LDA predicts that a neutral Te-on-Ti antisite in MoTiTe4 in P-6m2 (24-atom cell, from the pure elements) (remark: doubtful: it includes the strain energy of another functional's geometry) has a formation energy of 2.7 eV.
PBEsol gives the neutral V$_{\mathrm{Mo}}$ defect (next to 2 Co, 10 Mo and 2 Ti) in TiMo$_{6}$Co in C2/m, monoclinic (24-atom cell, from the pure elements) a formation energy of 2.8 eV.
r2SCAN+rVV10 predicts that the neutral V$_{\mathrm{Ni}}$ defect in Sc$_{2}$MnNiO$_{6}$ in P2$_{1}$/c, monoclinic (40-atom cell, from the pure elements) (remark: not the ground state; doubtful: it includes the strain energy of another functional's geometry) has a formation energy of 3.7 eV.
r2SCAN+SOC predicts that a neutral Mg vacancy (13-fold site) in Mg4Ag2Cu in R-3m (28-atom cell, from the pure elements) has a formation energy of 1.2 eV.
LDA predicts that the neutral Cr$_{\mathrm{Ni}}$ defect in NiCr$_{2}$Te$_{4}$ in I4$_{1}$/amd, tetragonal (28-atom cell, from the pure elements) (remark: doubtful: it includes the strain energy of another functional's geometry) has a formation energy of 0.7 eV.
r²SCAN gives the neutral Ir$_{\mathrm{i}}$ defect in Y$_{8}$IrZn$_{2}$ in P-1, triclinic (33-atom cell, from the pure elements) a formation energy of -1.4 eV.
MS-PBEl predicts that the neutral Li$_{\mathrm{i}}$ defect in lithium hydroxide in P4/nmm, tetragonal (48-atom cell, from the pure elements) (remark: doubtful: it includes the strain energy of another functional's geometry) has a formation energy of 1.4 eV.
r²SCAN predicts that a neutral Al-on-Sb antisite in Ga3AlP3Sb in Pmm2 (32-atom cell, from the pure elements) (remark: doubtful) has a formation energy of 1.2 eV.
r²SCAN predicts that the neutral Cl$_{\mathrm{i}}$ defect in Fr$_{2}$MoOCl$_{5}$ in I4mm, tetragonal (36-atom cell, from the pure elements) has a formation energy of 1.2 eV.
PET-OMAD-S (machine-learned potential) gives a neutral Ti vacancy (site 2 of 4) in Ti2SiMoC4 in P3m1 (48-atom cell, from the pure elements) (remark: doubtful: the cell isn't fully relaxed) a formation energy of 6.5 eV.
BEEF-vdW predicts that the neutral V$_{\mathrm{Zn}}$ defect (site 2 of 3) in Sr$_{4}$Zn$_{3}$Si in Pmm2, orthorhombic (32-atom cell, from the pure elements) (remark: doubtful: it includes the strain energy of another functional's geometry) has a formation energy of 1.0 eV.
r2SCAN+rVV10 predicts that the neutral Pt$_{\mathrm{Ni}}$ defect in Pt$_{2}$NiCu$_{5}$ in Pbam, orthorhombic (32-atom cell, from the pure elements) has a formation energy of -0.2 eV.